## breaking of the silicon–silicon bond in SiH3-SiH3 (a molecular model of silicon) by the HF2⁻ ion in water, 1 further explicit water, etchant at 1 mol/L, associative path
ωB97M-V/SMD//B3LYP-D4 results
remark: this method missed its lab check; with so few waters the separated reactants lie too high, so the etchant seems too reactive
Gibbs energy of the reactant complex relative to the separated reactants (25 °C): 31.1 kJ/mol
Gibbs energy of the intermediate relative to the separated reactants (adduct, 25 °C): 60.9 kJ/mol
Gibbs energy of the second transition state relative to the separated reactants (Si-Si breaks and 2 H transfers, 25 °C): 95.1 kJ/mol
Gibbs energy of the product complex relative to the separated reactants (25 °C): -85.7 kJ/mol

## Zn–Te bond cleavage in Zn(OH)(H2O)2-TeH (a cluster model of ZnTe) by HBr in aqueous solution, explicit solvation by 3 extra waters, 1 molar etchant in preassociated form, bond from metal to entering group formed first
PBE0-D3(BJ)/SMD//B3LYP-D4 results
remark: this method missed its lab check; includes the metal's uptake of water; the metal may hold too few waters
Gibbs energy of the reactant complex relative to the separated reactants (25 °C): -61.0 kJ/mol
Gibbs energy of the first transition state relative to the separated reactants (Zn-Br forms, 25 °C): -44.9 kJ/mol
Gibbs energy of the intermediate relative to the separated reactants (with the bond whole and a new group other than water on the metal, 25 °C): -78.4 kJ/mol
Gibbs energy of the second transition state relative to the separated reactants (Zn-Te breaks, 25 °C): -23.4 kJ/mol
Gibbs energy of the product complex relative to the separated reactants (25 °C): -29.1 kJ/mol

## Si–O bond cleavage in Si(OH)2F-OSi(OH)3 (a cluster model of SiO2) by H3PO4 in aqueous solution, 2 extra explicit H2O, [etchant] = 1 M, associative pathway
ωB97M-V/SMD//B3LYP-D4 results
remark: this method missed its lab check
Gibbs energy of the reactant complex relative to the separated reactants (25 °C): -1.4 kJ/mol
Gibbs energy of the first transition state relative to the separated reactants (Si-O forms, 25 °C): 28.4 kJ/mol
Gibbs energy of the intermediate relative to the separated reactants (adduct, 25 °C): 26.2 kJ/mol
Gibbs energy of the second transition state relative to the separated reactants (Si-O breaks and H transfer, 25 °C): 48.8 kJ/mol
Gibbs energy of the product complex relative to the separated reactants (25 °C): 20.3 kJ/mol

## aqueous-phase hydrolysis of the Ti-O linkage by H3O⁺ in the Ti(OH)F2-OTi(OH)3 cluster representing TiO2, microsolvated by 3 additional H2O, c(etchant) = 1 mol/L, bond hydrolysis
ωB97M-V/C-PCM//B3LYP-D4 results
remark: this method missed its lab check; includes the metal's uptake of water; the metal may hold too few waters; forms with a further bridge, which can be much lower, were left out
Gibbs energy of the reactant complex relative to the separated reactants (25 °C): -51.2 kJ/mol
Gibbs energy of the transition state relative to the separated reactants (Ti-O breaks, 25 °C): 0.8 kJ/mol
Gibbs energy of the product complex relative to the separated reactants (25 °C): -7.7 kJ/mol

## attack of HF(aq) that breaks the Si–N bond of SiF3-NHSiH3 (a cluster representing silicon nitride), 4 extra explicit H2O, [etchant] = 1 M, associative pathway
LC-ωPBE-D3(BJ)/SMD//B3LYP-D4 results
remark: this method missed its lab check
Gibbs energy of the reactant complex relative to the separated reactants (25 °C): 29.7 kJ/mol
Gibbs energy of the first transition state relative to the separated reactants (Si-F forms and H transfer, 25 °C): 34.1 kJ/mol
Gibbs energy of the first intermediate relative to the separated reactants (adduct, 25 °C): -4.9 kJ/mol
Gibbs energy of the second transition state relative to the separated reactants (H transfer, 25 °C): -2.1 kJ/mol
Gibbs energy of the second intermediate relative to the separated reactants (adduct, 25 °C): -17.5 kJ/mol
Gibbs energy of the third transition state relative to the separated reactants (Si-O forms, 25 °C): -4.3 kJ/mol

## breaking by HF2⁻ in the presence of NH4⁺, in water, of the Si-Si bond of a corner SiF-Si on a ten-atom silicon cage capped with H (a (111)-face cluster model of silicon), 3 extra explicit H2O, [preassociated etchant] = 1 M, associative mechanism
LC-ωPBE-D3(BJ)/SMD//B3LYP-D4 results
remark: this method missed its lab check
Gibbs energy of the reactant complex relative to the separated reactants (25 °C): 24.1 kJ/mol
Gibbs energy of the first transition state relative to the separated reactants (Si-F forms and H transfer, 25 °C): 60.7 kJ/mol
Gibbs energy of the first intermediate relative to the separated reactants (adduct, 25 °C): 45.1 kJ/mol
Gibbs energy of the second intermediate relative to the separated reactants (with the bond broken and a new group on the center, 25 °C): 98.4 kJ/mol
Gibbs energy of the third transition state relative to the separated reactants (2 H transfers, 25 °C): 98.4 kJ/mol
Gibbs energy of the product complex relative to the separated reactants (25 °C): -63.3 kJ/mol

## Sn–O bond cleavage in Sn(OH)3-OSn(OH)3 (SnO2 cluster model) by acetic acid in aqueous solution, pathway with the entering group first bound to the metal, at 1 M etchant with 3 more explicit waters
LC-ωPBE-D3(BJ)/SMD//B3LYP-D4 results
remark: this method missed its lab check; includes the metal's uptake of water; the metal may hold too few waters; forms with a further bridge, which can be much lower, were left out
Gibbs energy of the reactant complex relative to the separated reactants (25 °C): -78.9 kJ/mol
Gibbs energy of the first transition state relative to the separated reactants (Sn-O forms, 25 °C): -59.0 kJ/mol
Gibbs energy of the intermediate relative to the separated reactants (with the bond whole and a new group other than water on the metal, 25 °C): -104.9 kJ/mol
Gibbs energy of the second transition state relative to the separated reactants (Sn-O breaks and H transfer, 25 °C): -59.3 kJ/mol
Gibbs energy of the product complex relative to the separated reactants (25 °C): -89.8 kJ/mol

## the aqueous oxidation of the Si-P bond of SiH2(OH)-PH2 (a cluster model of phosphorus-doped silicon) by H2O2 with F⁻, 3 further explicit waters, etchant at 1 mol/L, its parts already together, multistep oxidation
LC-ωPBE-D3(BJ)/SMD//B3LYP-D4 results
remark: this method missed its lab check
Gibbs energy of the reactant complex relative to the separated reactants (25 °C): 9.6 kJ/mol
Gibbs energy of the first transition state relative to the separated reactants (Si-O forms and H transfer, 25 °C): 57.7 kJ/mol
Gibbs energy of the intermediate relative to the separated reactants (adduct, 25 °C): 54.9 kJ/mol
Gibbs energy of the second transition state relative to the separated reactants (P-O forms, Si-P breaks, O-O breaks and 2 H transfers, 25 °C): 100.0 kJ/mol
Gibbs energy of the product complex relative to the separated reactants (25 °C): -408.4 kJ/mol

## HF2⁻-induced Si–O bond scission in Si(CH3)(OH)2–OSiH3 (low-k OSG cluster model) in aqueous solution, no additional explicit waters, 1 M etchant, associative pathway
LC-ωPBE-D3(BJ)/SMD//B3LYP-D4 results
remark: this method missed its lab check; with so few waters the separated reactants lie too high, so the etchant seems too reactive
Gibbs energy of the reactant complex relative to the separated reactants (25 °C): -0.3 kJ/mol
Gibbs energy of the first transition state relative to the separated reactants (Si-F forms, 25 °C): 48.3 kJ/mol
Gibbs energy of the intermediate relative to the separated reactants (adduct, 25 °C): 36.8 kJ/mol
Gibbs energy of the second transition state relative to the separated reactants (Si-O breaks, 25 °C): 47.7 kJ/mol
Gibbs energy of the product complex relative to the separated reactants (25 °C): 7.9 kJ/mol

## wet-etch step in which aqueous OH⁻ breaks the Si-O bond of the SiO2 cluster model Si(OH)2F-OSiH3, 4 extra explicit H2O, [etchant] = 1 M, associative pathway
ωB97M-V/SMD//B3LYP-D4 results
remark: this method missed its lab check
Gibbs energy of the reactant complex relative to the separated reactants (25 °C): -33.9 kJ/mol
Gibbs energy of the first transition state relative to the separated reactants (Si-O forms and 2 H transfers, 25 °C): 26.4 kJ/mol
Gibbs energy of the intermediate relative to the separated reactants (adduct, 25 °C): -27.9 kJ/mol
Gibbs energy of the second transition state relative to the separated reactants (Si-O breaks, 25 °C): 8.9 kJ/mol
Gibbs energy of the product complex relative to the separated reactants (25 °C): -21.9 kJ/mol

## oxidation of the Ge–Si bond in the SiGe cluster model GeH2(SiH3)-SiH3 by H2O2 in aqueous solution, oxidation in a single concerted step, etchant 1 M, no additional explicit water
ωB97M-V/C-PCM//B3LYP-D4 results
remark: this method missed its lab check
Gibbs energy of the reactant complex relative to the separated reactants (25 °C): 33.5 kJ/mol
Gibbs energy of the transition state relative to the separated reactants (Ge-O forms, Si-O forms, Ge-Si breaks and O-O breaks, 25 °C): 169.0 kJ/mol
Gibbs energy of the product complex relative to the separated reactants (25 °C): -404.6 kJ/mol

## nucleophilic cleavage by F⁻ of the Si–N bond in the Si(NH2)3-NH2 cluster model of Si3N4 in aqueous media, no additional explicit waters, 1 M etchant, associative pathway
ωB97M-V/C-PCM//B3LYP-D4 results
remark: this method missed its lab check; with so few waters the separated reactants lie too high, so the etchant seems too reactive
Gibbs energy of the reactant complex relative to the separated reactants (25 °C): 7.2 kJ/mol
Gibbs energy of the first transition state relative to the separated reactants (Si-F forms, 25 °C): 29.7 kJ/mol
Gibbs energy of the intermediate relative to the separated reactants (adduct, 25 °C): 4.6 kJ/mol
Gibbs energy of the second transition state relative to the separated reactants (Si-N breaks, 25 °C): 99.2 kJ/mol
Gibbs energy of the product complex relative to the separated reactants (25 °C): 43.3 kJ/mol

## Ge–Ge bond-breaking reaction of N(CH3)4⁺/OH⁻ with GeH(GeH3)(OH)-GeH3, a cluster model for germanium, in water, 3 extra explicit H2O, [preassociated etchant] = 1 M, associative mechanism
ωB97M-V/SMD//B3LYP-D4 results
remark: this method missed its lab check
Gibbs energy of the reactant complex relative to the separated reactants (25 °C): 8.5 kJ/mol
Gibbs energy of the first transition state relative to the separated reactants (Ge-O forms and H transfer, 25 °C): 32.7 kJ/mol
Gibbs energy of the first intermediate relative to the separated reactants (adduct, 25 °C): 21.9 kJ/mol
Gibbs energy of the second intermediate relative to the separated reactants (with the bond broken and a new group on the center, 25 °C): 40.3 kJ/mol
Gibbs energy of the third transition state relative to the separated reactants (H transfer, 25 °C): 67.1 kJ/mol
Gibbs energy of the product complex relative to the separated reactants (25 °C): 1.3 kJ/mol

## aqueous cleavage of the Si-C bond of Si(OH)F2-CH2SiH3 (a cluster model of SiC or SiCO) by water (helped by ethylenediamine), 3 extra explicit H2O, [etchant] = 1 M, associative pathway
ωB97M-V/C-PCM//B3LYP-D4 results
remark: this method missed its lab check
Gibbs energy of the reactant complex relative to the separated reactants (25 °C): -7.8 kJ/mol
Gibbs energy of the first transition state relative to the separated reactants (Si-O forms and H transfer, 25 °C): 38.9 kJ/mol
Gibbs energy of the intermediate relative to the separated reactants (adduct, 25 °C): -15.4 kJ/mol
Gibbs energy of the second transition state relative to the separated reactants (Si-C breaks and 2 H transfers, 25 °C): 123.0 kJ/mol
Gibbs energy of the product complex relative to the separated reactants (25 °C): -86.9 kJ/mol

## the aqueous oxidation of the Si-Ge bond of SiH(OH)2-GeH3 (a cluster model of SiGe) by H2O2 with HF, 3 further explicit waters, etchant at 1 mol/L, its parts already together, multistep oxidation
PBE0-D3(BJ)/SMD//B3LYP-D4 results
remark: this method missed its lab check
Gibbs energy of the reactant complex relative to the separated reactants (25 °C): 6.3 kJ/mol
Gibbs energy of the first transition state relative to the separated reactants (Si-O forms and H transfer, 25 °C): 60.6 kJ/mol
Gibbs energy of the first intermediate relative to the separated reactants (adduct, 25 °C): 58.9 kJ/mol
Gibbs energy of the second transition state relative to the separated reactants (H transfer, 25 °C): 63.3 kJ/mol
Gibbs energy of the second intermediate relative to the separated reactants (adduct, 25 °C): 45.9 kJ/mol
Gibbs energy of the third transition state relative to the separated reactants (Ge-O forms, Si-Ge breaks, O-O breaks and H transfer, 25 °C): 68.6 kJ/mol

## the aqueous cleavage of the Si-N bond of Si(CH3)(NH2)2-NHSiH3 (a cluster model of SiCN) by water (helped by NH3), 3 further explicit waters, etchant at 1 mol/L, associative path
ωB97M-V/C-PCM//B3LYP-D4 results
remark: this method missed its lab check
Gibbs energy of the reactant complex relative to the separated reactants (25 °C): 27.0 kJ/mol
Gibbs energy of the first intermediate relative to the separated reactants (adduct, 25 °C): 83.8 kJ/mol
Gibbs energy of the second intermediate relative to the separated reactants (adduct, 25 °C): 15.0 kJ/mol
Gibbs energy of the third intermediate relative to the separated reactants (adduct, 25 °C): 59.6 kJ/mol
Gibbs energy of the fourth intermediate relative to the separated reactants (adduct, 25 °C): 44.6 kJ/mol
Gibbs energy of the product complex relative to the separated reactants (25 °C): -5.2 kJ/mol